* Ni6GeSi2 (space group P-6): HSE calculated E_g 0.0 eV
* MoRh6Sn (space group P4/mmm), at the lattice parameters of MoRh6Ga: r²SCAN calculated E_g 0.0 eV